First-principles data

DFT (r2SCAN) run on tetragonal Ba2GeO6Ta in No. 123 finished: heat of formation = -2.78 eV per atom
PET-OMat-S (machine-learned potential) run on orthorhombic HgMn3S4 in No. 25 (remark: not the ground state) finished: heat of formation = -0.44 eV per atom
PET-OMAD-S (machine-learned potential) run on hexagonal GaGeY in No. 194 finished: heat of formation = -0.67 eV per atom
DFT (r2SCAN) run on rhombohedral Li5NaS6 in No. 155 finished: heat of formation = -1.03 eV per atom
MS1 run on tetragonal AuCo2NiPt4 in No. 99 (remark: doubtful: it includes the strain energy of another functional's geometry) finished: heat of formation = -0.16 eV per atom
OFR2 run on TiTa2VC3 in R3m (remark: doubtful: it includes the strain energy of another functional's geometry) finished: heat of formation = -0.69 eV per atom
hybrid DFT (HSE06) run on Nb2MoAl7Co in Cm finished: heat of formation = -0.27 eV per atom
MACE-MPA-0 (machine-learned potential) run on hexagonal O6PbSiTe in No. 188 finished: heat of formation = -1.81 eV per atom